formula & symmetry & functional & remark & result \\
\hline
cubic GaSb(110)/cubic Y$_{2}$O$_{3}$(110) stack & - & r2SCAN+rVV10 & - & work of separation W$_{sep}$ 0.554 J m⁻²; shortest interatomic distance across the interface 1.88 Å; interfacial dipole 1.38 eV \\
hexagonal Co(0001)/rock-salt NiO(100) stack & - & r2SCAN+rVV10 & this method failed a lab check: work of separation & work of separation W$_{sep}$ 1.93 J m⁻² \\
monoclinic MoO$_{2}$(100)/cubic ZnGa$_{2}$O$_{4}$(111) stack & - & r2SCAN+rVV10 & - & shortest interatomic distance across the interface 1.82 Å; interfacial dipole 0.0833 eV \\
Tm$_{2}$NbCo$_{2}$ & Immm & DFT (r2SCAN) & the crystal is unstable & energy liberated by reaction with solid Al 1.29 eV per Al atom \\
1T-PtTe$_{2}$(0001)/WC-type ZrTe(10$\bar{1}$1) stack & - & r2SCAN+rVV10 & - & shortest interatomic distance across the interface 2.82 Å \\
Sc3MnC4 & Immm & DFT (r2SCAN) & - & ρ$_{calc}$ 4.33 g/cm³; ΔE vs. competing phases -32 meV per atom; atomisation energy per atom 6.27 eV per atom; DOS at the Fermi level 0.25 per eV per atom \\
bilayer As2PO5(OH) & - & r2SCAN+rVV10 & this method failed a lab check: normal stiffness & out-of-plane interlayer stiffness 44.9 GPa/nm \\
I41/amd Mg2NF(001) on C2/m Ga2O3(100) & - & r2SCAN+rVV10 & - & work of separation W$_{sep}$ 1.83 J m⁻²; shortest interatomic distance across the interface 1.99 Å; interfacial dipole -0.944 eV \\
P42/mnm SnO2(101) on Pbcm PbO(100) & - & r2SCAN+rVV10 with HSE06 band edges & - & valence band offset (SnO$_{2}$ relative to PbO) -2.53 eV; conduction band offset (SnO$_{2}$ relative to PbO) -2.58 eV \\
β-Al0.75Ga1.25O3/β-Al0.5Ga1.5O3 on β-Al0.75Ga1.25O3(001) & - & a dielectric-dependent hybrid + spin-orbit coupling & - & conduction band offset (β-Al$_{0.5}$Ga$_{1.5}$O$_{3}$ relative to β-Al$_{0.75}$Ga$_{1.25}$O$_{3}$) -0.237 eV; calculated energy gap of β-Al$_{0.75}$Ga$_{1.25}$O$_{3}$ 5.94 eV; calculated energy gap of β-Al$_{0.5}$Ga$_{1.5}$O$_{3}$ 5.61 eV \\
P-3m1 PtS2(0001) on P42/mnm TiO2(110), fit 2 & - & r2SCAN+rVV10 & - & work of separation W$_{sep}$ 0.301 J m⁻²; shortest interatomic distance across the interface 2.94 Å; interfacial dipole 0.0996 eV \\
Pt3Sc on amorphous Al2O3 & - & DFT (r2SCAN) & a learned potential made the glass & workfunction of the detached gate metal 4.01 eV; rigid work of separation 1.86 J m⁻² \\
Cu$_{2}$HfIn & Fm$\bar{3}$m & DFT (r2SCAN) & - & net spin moment 0.0 μB/atom \\
Cu(001)/BaF$_{2}$(111) & - & r2SCAN+rVV10 & this method failed a lab check: a work of adhesion's change between two substrates & work of separation W$_{sep}$ 0.520 J m⁻²; W$_{adh}$ (upper limit 2 × metal surface energy) 0.515 J m⁻²; wetting angle θ 138 ° \\
TaNb & Cmmm & DFT (r2SCAN) & - & ρ$_{calc}$ 12.60 g/cm³; ΔE vs. competing phases 9 meV per atom; atomisation energy per atom 7.19 eV per atom; DOS at the Fermi level 1.34 per eV per atom \\
Al$_{0.3125}$Ga$_{0.6875}$Sb/Al$_{0.6875}$Ga$_{0.3125}$Sb interface grown on Al$_{0.6875}$Ga$_{0.3125}$Sb(001) & - & HSE06 + spin-orbit coupling & - & conduction band offset (Al$_{0.6875}$Ga$_{0.3125}$Sb relative to Al$_{0.3125}$Ga$_{0.6875}$Sb) 0.258 eV; valence band offset (Al$_{0.3125}$Ga$_{0.6875}$Sb relative to Al$_{0.6875}$Ga$_{0.3125}$Sb) 0.190 eV; calculated energy gap of Al$_{0.3125}$Ga$_{0.6875}$Sb 0.920 eV; calculated energy gap of Al$_{0.6875}$Ga$_{0.3125}$Sb 1.37 eV \\
trigonal ZrSe$_{2}$(0001)/zircon-type HfSiO$_{4}$(101) junction, coincidence cell 2 & - & r2SCAN+rVV10 with HSE06 band edges & - & valence band offset (ZrSe$_{2}$ relative to HfSiO$_{4}$) 0.901 eV; conduction band offset (ZrSe$_{2}$ relative to HfSiO$_{4}$) -5.54 eV \\
Eu on CdSe(10-10) & - & DFT (r2SCAN) & - & interface energy per unit area -3.88 J m⁻² \\
orthorhombic KCuO$_{2}$(010) covered by rhombohedral Ni$_{3}$S$_{2}$(01$\bar{1}$2), coincidence cell 3 & - & r2SCAN+rVV10 with HSE06 band edges & this method failed a lab check: a barrier's change between two metals on one substrate & n-type Schottky barrier 0.721 eV; p-type Schottky barrier 2.22 eV \\
lithium fluorosulfonate & C2/m & r2SCAN+rVV10 & - & work of adhesion to Ag(001) (r2SCAN+rVV10) 0.12 J m⁻² \\
IrSi/In$_{2}$AsP(110) & - & DFT (r2SCAN) & - & interface energy per unit area 1.11 J m⁻² \\
TaN/GaAs(001) & - & r2SCAN with HSE06 band edges & this method failed a lab check: a barrier's change between two contacts on one III–V crystal; this method failed a lab check: a barrier's change between two nitrides or other such compounds on Si or Ge & n-type Schottky barrier 0.795 eV; p-type Schottky barrier 0.430 eV \\
cubic ScPt$_{3}$(110)/orthorhombic RuSb$_{2}$(110) stack & - & r2SCAN+rVV10 & - & shortest interatomic distance across the interface 2.50 Å; interfacial dipole 0.330 eV \\
bilayer Sb2Se3 & - & r2SCAN+rVV10 & - & out-of-plane interlayer stiffness 41.6 GPa/nm; shear stiffness per unit area 17.2 GPa/nm; vertical distance between the layers' facing surface atoms 2.83 Å \\